Computed values

one Ne atom + pristine 1L-MoTe₂ (1H phase, no substrate) | r2SCAN+rVV10 (remark: r2SCAN+rVV10 missed its lab check on the few such cases measured) | energy at the translocation transition state relative to the isolated gas species and membrane: 5.48 eV | ΔE_ads in the physisorption well (negative when bound): -0.049 eV | energy change from the free gas to the well inside the opening: 4.97 eV | translocation barrier measured from the physisorption minimum: 5.53 eV | barrier height from the potential well within the aperture to the top of the permeation energy profile: 0.51 eV
one HF molecule on free-standing monolayer H-phase MoS₂ with a hole of one hexagonal ring (three Mo and three S columns) | HSE06-D3(BJ) on r2SCAN+rVV10 geometries (remark: r2SCAN+rVV10 missed its lab check on the few such cases measured; the empty sheet may be in a higher spin state; one such state, which may not be the lowest) | relative energy of the dissociated chemisorbed state (free-gas reference): -2.24 eV